DFT results

the reaction IrCp(CO)2* → Ir(CO)2* + (Cp)* on Ir(111) precovered with 5.6 NH per nm² (1.61 nm² surface supercell) was studied in rev-vdW-DF2 (remark: this method missed its lab check on clean surfaces' barriers; the layer has a lower arrangement that the search missed; the barrier may be too high, as the path starts above the reactants' lowest state; counts from the reactant's rearranged layer; the top may be too high, as its layer is in a higher form than the reactant's; the search may have missed a lower arrangement of the layer; no saddle was found on the path), where its energy of the proposed path's top relative to the gas-phase reactant equals 0.17 eV.
Within r2SCAN+rVV10//rev-vdW-DF2, the reaction Si2H6* → 2 SiH3* on Ni/Si-terminated NiSi(111) precovered with 1.9 Me-amd per nm² (1.54 nm² cell, Me-amd: N,N'-dimethylacetamidinate) (remark: the same calculation in rev-vdW-DF2 missed its lab check on clean surfaces' barriers; the search may have missed a lower arrangement of the layer; the barrier may be far too high, as the top wasn't joined to the reactant; getting through the layer probably has a higher barrier; no saddle, as the path falls straight to the products) is found to have an energy of the proposed path's top relative to the gas-phase reactant of -0.18 eV.
Within RPBE//rev-vdW-DF2, the reaction Mo((CH3)3CN)2(N(CH3)2)2* → Mo((CH3)3CN)(N(CH3)2)2* + (CH3)3CN* on Si-terminated tetragonal MoSi2(112) precovered with 4.8 CH3 per nm² (1.65 nm² surface supercell) (remark: the surface itself rearranges; the layer rearranges into a higher form than its reference, and a lower one may exist; getting through the layer probably has a higher barrier; no saddle, and the path may rise further) is found to have an energy of the proposed path's top relative to the gas-phase reactant of 8.45 eV.
Cl loss from adsorbed RhCl(CO)₂ to give Rh(CO)₂* and Cl* on the Al/Rh termination of RhAl(110) after preadsorption of 5.9 CH₃/nm² (1.01 nm² surface supercell) was studied in rev-vdW-DF2 (remark: this method missed its lab check on clean surfaces' barriers; any barrier to entering the layer is left out; no saddle, as the path falls straight to the products; the top lies below the separated reactants or products), where its energy of the proposed path's top relative to the gas-phase reactant equals -2.71 eV.